First-principles data

Within HSE06 + spin-orbit coupling, hole carriers in Pt$_3$CaO$_6$ [Cmmm, no. 65] is found to have a S at carrier concentration 1e+18 cm⁻³ and T = 300 K of 682 μV K⁻¹, a S at carrier concentration 1e+19 cm⁻³ and T = 300 K of 483 μV K⁻¹, a S at carrier concentration 1e+20 cm⁻³ and T = 300 K of 282 μV K⁻¹ and a S at carrier concentration 1e+21 cm⁻³ and T = 300 K of 65 μV K⁻¹.
Hole carriers in Li$_2$GeO$_3$ [Cmc2$_1$, no. 36] was studied in HSE06 + spin-orbit coupling, where its S at carrier concentration 1e+18 cm⁻³ and T = 300 K equals 767 μV K⁻¹, its S at carrier concentration 1e+19 cm⁻³ and T = 300 K equals 569 μV K⁻¹, its S at carrier concentration 1e+20 cm⁻³ and T = 300 K equals 373 μV K⁻¹ and its S at carrier concentration 1e+21 cm⁻³ and T = 300 K equals 193 μV K⁻¹.
Within HSE06 + spin-orbit coupling, free carriers (electrons) in Ta$_2$Mg$_3$O$_8$ [C2/c, no. 15] (remark: The electrons are so heavy that they may hop rather than move in bands, which the calculation assumes) is found to have a S at carrier concentration 1e+18 cm⁻³ and T = 300 K of -756 μV K⁻¹, a S at carrier concentration 1e+19 cm⁻³ and T = 300 K of -558 μV K⁻¹, a S at carrier concentration 1e+20 cm⁻³ and T = 300 K of -360 μV K⁻¹ and a S at carrier concentration 1e+21 cm⁻³ and T = 300 K of -163 μV K⁻¹.
Free carriers (electrons) in K$_2$CdN$_{12}$ [C2/m, no. 12] was studied in r2SCAN + spin-orbit coupling, where its S at carrier concentration 1e+18 cm⁻³ and T = 300 K equals -708 μV K⁻¹, its S at carrier concentration 1e+19 cm⁻³ and T = 300 K equals -509 μV K⁻¹, its S at carrier concentration 1e+20 cm⁻³ and T = 300 K equals -311 μV K⁻¹ and its S at carrier concentration 1e+21 cm⁻³ and T = 300 K equals -109 μV K⁻¹.
Free carriers (electrons) in YKCs$_2$F$_6$ [Fm$\bar{3}$m, no. 225] was studied in HSE06 + spin-orbit coupling, where its S at carrier concentration 1e+18 cm⁻³ and T = 300 K equals -398 μV K⁻¹, its S at carrier concentration 1e+19 cm⁻³ and T = 300 K equals -208 μV K⁻¹ and its S at carrier concentration 1e+20 cm⁻³ and T = 300 K equals -66 μV K⁻¹.
Within r2SCAN + spin-orbit coupling, electrons in Ru2ZrSi [Fm-3m] (remark: The undoped crystal's own electrons and holes change the coefficient by 10 μV/K or more up to 10¹⁹ per cm³ at 600 K and up to 10²⁰ at 900 K, and the second set's often at heavier doping and lower temperature too. Those values, of which some even have their sign reversed, hang on the gap, and on giving electrons and holes the same relaxation time. HSE06 gives these bands a gap of 0.89 eV) is found to have a S at carrier concentration 1e+18 cm⁻³ and T = 300 K of -657 μV K⁻¹, a S at carrier concentration 1e+19 cm⁻³ and T = 300 K of -462 μV K⁻¹, a S at carrier concentration 1e+20 cm⁻³ and T = 300 K of -269 μV K⁻¹ and a S at carrier concentration 1e+21 cm⁻³ and T = 300 K of -103 μV K⁻¹.
Hole carriers in RhAsO$_4$ [I4$_1$md, no. 109] was studied in r2SCAN + spin-orbit coupling (remark: The undoped crystal's own electrons and holes change the coefficient by 10 μV/K or more up to 10¹⁹ per cm³ at 300 K, up to 10²⁰ at 600 K and up to 10²¹ at 900 K, and the second set's often at heavier doping and lower temperature too. Those values, of which some even have their sign reversed, hang on the gap, and on giving electrons and holes the same relaxation time. r2SCAN usually makes a gap too narrow. HSE06 gives these bands a gap of 1.50 eV), where its S at carrier concentration 1e+18 cm⁻³ and T = 300 K equals 189 μV K⁻¹, its S at carrier concentration 1e+19 cm⁻³ and T = 300 K equals 468 μV K⁻¹, its S at carrier concentration 1e+20 cm⁻³ and T = 300 K equals 285 μV K⁻¹ and its S at carrier concentration 1e+21 cm⁻³ and T = 300 K equals 126 μV K⁻¹.
Free carriers (electrons) in Ga$_2$BaSe$_2$S$_2$ [Cccm, no. 66] was studied in r2SCAN + spin-orbit coupling, where its S at carrier concentration 1e+18 cm⁻³ and T = 300 K equals -383 μV K⁻¹, its S at carrier concentration 1e+19 cm⁻³ and T = 300 K equals -195 μV K⁻¹ and its S at carrier concentration 1e+20 cm⁻³ and T = 300 K equals -61 μV K⁻¹.
Electrons in Yb4Mg4Fe3H22 [P-43m] was studied in HSE06 + spin-orbit coupling, where its S at carrier concentration 1e+18 cm⁻³ and T = 300 K equals -538 μV K⁻¹, its S at carrier concentration 1e+19 cm⁻³ and T = 300 K equals -344 μV K⁻¹, its S at carrier concentration 1e+20 cm⁻³ and T = 300 K equals -181 μV K⁻¹ and its S at carrier concentration 1e+21 cm⁻³ and T = 300 K equals -76 μV K⁻¹.
Within HSE06 + spin-orbit coupling, hole carriers in AsSeI [P2$_1$/c, no. 14] is found to have a S at carrier concentration 1e+18 cm⁻³ and T = 300 K of 676 μV K⁻¹, a S at carrier concentration 1e+19 cm⁻³ and T = 300 K of 477 μV K⁻¹, a S at carrier concentration 1e+20 cm⁻³ and T = 300 K of 278 μV K⁻¹ and a S at carrier concentration 1e+21 cm⁻³ and T = 300 K of 75 μV K⁻¹.
Within HSE06 + spin-orbit coupling, hole carriers in K$_3$SeO$_4$F [I4/mcm, no. 140] is found to have a S at carrier concentration 1e+18 cm⁻³ and T = 300 K of 764 μV K⁻¹, a S at carrier concentration 1e+19 cm⁻³ and T = 300 K of 566 μV K⁻¹, a S at carrier concentration 1e+20 cm⁻³ and T = 300 K of 368 μV K⁻¹ and a S at carrier concentration 1e+21 cm⁻³ and T = 300 K of 177 μV K⁻¹.
Free carriers (electrons) in ZnHg$_2$Se$_3$ [Cc, no. 9] was studied in r2SCAN + spin-orbit coupling (remark: The undoped crystal's own electrons and holes change the coefficient by 10 μV/K or more up to 10¹⁸ per cm³ at 600 K and up to 10¹⁹ at 900 K, and the second set's often at heavier doping and lower temperature too. Those values hang on the gap, and on giving electrons and holes the same relaxation time. r2SCAN usually makes a gap too narrow. HSE06 gives these bands a gap of 0.47 eV), where its S at carrier concentration 1e+18 cm⁻³ and T = 300 K equals -71 μV K⁻¹ and its S at carrier concentration 1e+19 cm⁻³ and T = 300 K equals -40 μV K⁻¹.
Hole carriers in Cu$_2$SrGeS$_4$ [P3$_2$21, no. 154] was studied in r2SCAN + spin-orbit coupling, where its S at carrier concentration 1e+18 cm⁻³ and T = 300 K equals 514 μV K⁻¹, its S at carrier concentration 1e+19 cm⁻³ and T = 300 K equals 320 μV K⁻¹, its S at carrier concentration 1e+20 cm⁻³ and T = 300 K equals 146 μV K⁻¹ and its S at carrier concentration 1e+21 cm⁻³ and T = 300 K equals 48 μV K⁻¹.
Within HSE06 + spin-orbit coupling, holes in Ba2SrGa2As4 [C2/m] is found to have a S at carrier concentration 1e+18 cm⁻³ and T = 300 K of 499 μV K⁻¹, a S at carrier concentration 1e+19 cm⁻³ and T = 300 K of 303 μV K⁻¹, a S at carrier concentration 1e+20 cm⁻³ and T = 300 K of 129 μV K⁻¹ and a S at carrier concentration 1e+21 cm⁻³ and T = 300 K of 40 μV K⁻¹.
Hole carriers in Sc$_7$CoBr$_{12}$ [R$\bar{3}$, no. 148] was studied in HSE06 + spin-orbit coupling, where its S at carrier concentration 1e+18 cm⁻³ and T = 300 K equals 713 μV K⁻¹, its S at carrier concentration 1e+19 cm⁻³ and T = 300 K equals 514 μV K⁻¹, its S at carrier concentration 1e+20 cm⁻³ and T = 300 K equals 316 μV K⁻¹ and its S at carrier concentration 1e+21 cm⁻³ and T = 300 K equals 114 μV K⁻¹.
Hole carriers in Sn$_4$CaTe$_5$ [Immm, no. 71] was studied in HSE06 + spin-orbit coupling, where its S at carrier concentration 1e+18 cm⁻³ and T = 300 K equals 242 μV K⁻¹, its S at carrier concentration 1e+19 cm⁻³ and T = 300 K equals 97 μV K⁻¹ and its S at carrier concentration 1e+20 cm⁻³ and T = 300 K equals 83 μV K⁻¹.